Relaxed structures from a DFT study of AlCl adsorbed on Al/Rh-terminated RhAl(110) precovered with 8.9 O per nm²

They can include metastable forms and reference structures, such as a clean host or a free molecule. Learned potentials proposed many of the starting structures, and made any amorphous part.

A slab (Al33ClO9Rh32), relaxed in rev-vdW-DF2 with the first 32 atoms held:
75
Lattice="10.3569 0 0 -3.4523 9.7646 0 0 0 25" pbc="T T F"
Rh 0.863 1.221 6
Al 3.452 1.221 6
Rh 6.042 1.221 6
Al 8.631 1.221 6
Al 0 3.662 6
Rh 2.589 3.662 6
Al 5.178 3.662 6
Rh 7.768 3.662 6
Rh -0.863 6.103 6
Al 1.726 6.103 6
Rh 4.315 6.103 6
Al 6.905 6.103 6
Al -1.726 8.544 6
Rh 0.863 8.544 6
Al 3.452 8.544 6
Rh 6.042 8.544 6
Al 0 0 8.114
Rh 2.589 0 8.114
Al 5.178 0 8.114
Rh 7.768 0 8.114
Rh -0.863 2.441 8.114
Al 1.726 2.441 8.114
Rh 4.315 2.441 8.114
Al 6.905 2.441 8.114
Al -1.726 4.882 8.114
Rh 0.863 4.882 8.114
Al 3.452 4.882 8.114
Rh 6.042 4.882 8.114
Rh -2.589 7.324 8.114
Al 0 7.324 8.114
Rh 2.589 7.324 8.114
Al 5.179 7.324 8.114
Rh 0.873 1.204 10.191
Al 3.446 1.239 10.208
Rh 6.049 1.205 10.213
Al 8.633 1.219 10.201
Al -0.011 3.674 10.21
Rh 2.564 3.657 10.202
Al 5.137 3.691 10.189
Rh 7.785 3.66 10.213
Rh -0.856 6.103 10.191
Al 1.724 6.105 10.217
Rh 4.312 6.129 10.202
Al 6.886 6.103 10.208
Rh 0.866 8.537 10.191
Rh 6.061 8.541 10.191
Al -1.735 8.55 10.209
Al 3.438 8.551 10.21
Rh -0.826 2.431 12.144
Rh 4.293 2.498 12.132
Rh 0.851 4.897 12.141
Rh 5.98 4.885 12.132
Rh -2.569 7.281 12.138
Rh 2.572 7.33 12.141
Rh 4.338 9.734 12.144
Rh -0.816 9.761 12.138
Al 7.003 2.372 12.387
Al 0.021 7.309 12.647
Al -3.361 9.701 12.604
Al 5.287 0.112 12.715
Al 1.845 2.506 12.731
Al 8.562 4.744 12.715
Al 5.157 7.191 12.731
O 0.614 1.423 13.458
O -1.134 6.213 13.502
O 5.769 8.712 13.458
O 0.67 8.763 13.502
O 5.831 1.613 13.673
O 7.328 3.731 13.673
O 2.081 4.015 13.665
O 3.813 6.465 13.666
Al 3.688 4.716 13.857
Al 6.131 2.989 14.914
O 4.738 3.973 14.973
Cl 7.112 2.296 16.629

A slab (Al32O9Rh32), relaxed in rev-vdW-DF2 with the first 32 atoms held:
73
Lattice="10.3569 0 0 -3.4523 9.7646 0 0 0 25" pbc="T T F"
Rh 0.863 1.221 6
Al 3.452 1.221 6
Rh 6.042 1.221 6
Al 8.631 1.221 6
Al 0 3.662 6
Rh 2.589 3.662 6
Al 5.178 3.662 6
Rh 7.768 3.662 6
Rh -0.863 6.103 6
Al 1.726 6.103 6
Rh 4.315 6.103 6
Al 6.905 6.103 6
Al -1.726 8.544 6
Rh 0.863 8.544 6
Al 3.452 8.544 6
Rh 6.042 8.544 6
Al 0 0 8.114
Rh 2.589 0 8.114
Al 5.178 0 8.114
Rh 7.768 0 8.114
Rh -0.863 2.441 8.114
Al 1.726 2.441 8.114
Rh 4.315 2.441 8.114
Al 6.905 2.441 8.114
Al -1.726 4.882 8.114
Rh 0.863 4.882 8.114
Al 3.452 4.882 8.114
Rh 6.042 4.882 8.114
Rh -2.589 7.324 8.114
Al 0 7.324 8.114
Rh 2.589 7.324 8.114
Al 5.179 7.324 8.114
Rh 0.868 1.222 10.191
Rh 6.05 1.194 10.216
Al 8.636 1.217 10.2
Al 3.456 1.25 10.213
Al 0.009 3.67 10.182
Rh 2.579 3.663 10.219
Al 5.184 3.658 10.187
Rh 7.796 3.663 10.216
Rh -0.863 6.113 10.187
Al 1.726 6.103 10.211
Rh 4.311 6.112 10.219
Al 6.878 6.09 10.213
Rh 0.854 8.541 10.186
Al 3.448 8.534 10.182
Rh 6.042 8.539 10.191
Al -1.743 8.556 10.197
Rh 2.603 0.025 12.128
Rh -0.791 2.427 12.1
Rh 0.81 4.915 12.13
Rh 7.749 7.302 12.128
Rh 2.542 7.363 12.13
Rh 4.353 9.702 12.1
Rh 4.384 2.479 12.206
Rh 6.028 4.806 12.206
Al 5.203 0.077 12.626
Al 8.567 4.834 12.626
Al -0.016 7.336 12.587
Al -3.401 9.729 12.566
Al 7.017 2.363 12.695
Al 1.863 2.512 12.822
Al 5.157 7.171 12.822
O 0.68 1.361 13.485
O 4.567 4.095 13.463
Al 3.149 5.098 13.481
O -1.119 6.251 13.486
O 0.639 8.737 13.485
O 5.849 8.671 13.485
O 6.425 0.942 13.584
O 8.159 3.394 13.584
O 1.819 4.014 13.808
O 3.727 6.713 13.809
